According to HSE06, PaAlBr$_8$ [Pm] has a calculated least direct gap of 3.21 eV.